HSE06 hybrid DFT run on MnPd₄ intermetallic (I4/m), (110) face, 8.6 Å film (remark: not the ground state; doubtful: it includes the strain energy of another functional's geometry) finished: surface energy = 1.66 J/m2
SOGGA run on MgPdGa intermetallic (P-62m), (10-10) face, 8.5 Å film (remark: doubtful: it includes the strain energy of another functional's geometry) finished: surface energy = 1.28 J/m2
DFT-LDA run on nickel silver silicide Ni₂AgSi (P4/mmm), (110) face, 9.7 Å film (remark: doubtful: it includes the strain energy of another functional's geometry) finished: surface energy = 1.73 J/m2
r2SCAN meta-GGA run on Hf4GaGeC2 (P-6m2), (11-20) surface, 4.9 Å film finished: surface energy = 2.35 J/m2
SevenNet-l3i5 (machine-learned potential) run on ytterbium copper silicide YbCu₂Si₂ (I4/mmm), (100) face, 7.8 Å film finished: surface energy = 1.15 J/m2
vdW-DF-cx run on Ir₂LaB₂C (100) (I4/mmm), 9.6 Å film (remark: doubtful: it includes the strain energy of another functional's geometry) finished: surface energy = 2.52 J/m2
SCAN+rVV10 run on calcium tin selenide Ca₃SnSe₄ (P4/mmm), (110) face, 11.8 Å film (remark: doubtful: it includes the strain energy of another functional's geometry) finished: surface energy = 0.46 J/m2
vdW-DF3-opt2 run on ordered PbSe₀.₇₅Te₀.₂₅ (100) (P2₁/m), 10.1 Å film (remark: doubtful: it includes the strain energy of another functional's geometry) finished: surface energy = 0.48 J/m2
MACE-MPA-0 (machine-learned potential) run on TaMo intermetallic (C2/m), (010) face, 9.0 Å film finished: surface energy = 2.77 J/m2
r2SCAN+D4 run on GaLiSi₂O₆ clinopyroxene (001) (C2/c), 7.4 Å film finished: surface energy = 1.71 J/m2
GGA-PBEsol run on HfSi2C3 (Imm2), (100) surface, 8.0 Å film finished: surface energy = 2.09 J/m2
HISS run on TiVMoCo intermetallic (F-43m), (110) face, 10.5 Å film (remark: doubtful: it includes the strain energy of another functional's geometry) finished: surface energy = 3.09 J/m2
r2SCAN meta-GGA run on La₂Ni₂Ga intermetallic (P4/mbm), (100) face, 7.2 Å film finished: surface energy = 1.14 J/m2
DFT-LDA run on NiTi (Pnma), (100) surface, 10.2 Å film (remark: doubtful: it includes the strain energy of another functional's geometry) finished: surface energy = 2.53 J/m2
r2SCAN meta-GGA run on titanium cobalt nickel silicide Ti₂CoNiSi₂ (Pmc2₁), (010) face, 6.9 Å film finished: surface energy = 2.72 J/m2
DFT-LDA run on Pb4SnS4Se (Cm), (010) surface, 6.3 Å film (remark: doubtful: it includes the strain energy of another functional's geometry) finished: surface energy = 0.65 J/m2